Computed values

When the (11-20) surface of ScNbC2 in P63/mmc (8.0 Å film) is calculated with r2SCAN+rVV10 (remark: doubtful: it includes the strain energy of another functional's geometry), the γ_surf is 3.09 J m⁻². We ran rVV10 on NbMoS3Se in Cm and found that its E_f is -0.98 eV per atom.